| formula | case | method | remark | shortest edge of the pseudocubic cell [Å] | middle edge of the pseudocubic cell [Å] | longest edge of the pseudocubic cell [Å] |
|---|---|---|---|---|---|---|
| tetragonal (P42/nmc) HfO2 with Pb on 6.25% of the cation sites and compensating vacancies on 3.12% of the O sites | stress-free, one quasi-random Hf30Pb2O62 cell | r2SCAN+rVV10 | not checked against measurements; the tetragonal cell is distorted, and is tetragonal only on average | 5.099 | 5.110 | 5.159 |
| polar Pca2₁ phase of ZrO2 with 6.25 cat.% Ce | film constrained in plane to the (111) net of the polar phase, biaxially strained by +2%, own lowest-energy orientation, alloy modeled by one Zr30Ce2O64 SQS | DFT-PBEsol | not checked against measurements | 5.121 | 5.131 | 5.318 |
| monoclinic (P21/c) HfO2 with La on 6.25% of the cation sites and Ta on 6.25% of the cation sites | stress-free, one quasi-random Hf28La2Ta2O64 cell | DFT (LDA) | not checked against measurements | 5.083 | 5.175 | 5.230 |
| P42/nmc tetragonal ZrO2 containing 6.25% silicon on the metal sites | film constrained in plane to the (001) net of the polar phase, biaxially strained by 0%, own lowest-energy orientation, alloy modeled by one Zr30Si2O64 SQS | DFT (r2SCAN) | not checked against measurements; the tetragonal cell is distorted, and is tetragonal only on average | 5.060 | 5.068 | 5.328 |
| P21/c monoclinic phase of HfO2 with Ti dopants occupying 6.25% of cation sites | fully relaxed, single Hf30Ti2O64 SQS | DFT (LDA) | not checked against measurements | 5.031 | 5.124 | 5.204 |
| P21/c monoclinic phase of ZrO2 with Ge dopants occupying 6.25% of cation sites | fully relaxed, single Zr30Ge2O64 SQS | r2SCAN+rVV10 | not checked against measurements | 5.126 | 5.151 | 5.350 |
| gadolinium-doped Hf0.5Zr0.5O2 in the polar Pca2_1 phase, Gd on 6.25% of cation sites with compensating V_O on 1.56% of O sites | film constrained in plane to the (111) net of the polar phase, biaxially strained by +1%, own lowest-energy orientation, alloy modeled by one Hf15Zr15Gd2O63 SQS | DFT-PBEsol | not checked against measurements | 5.075 | 5.108 | 5.276 |
| monoclinic (P21/c) HfO2 with Ti on 9.38% of the cation sites | stress-free, one quasi-random Hf29Ti3O64 cell | DFT (r2SCAN) | not checked against measurements | 5.087 | 5.154 | 5.284 |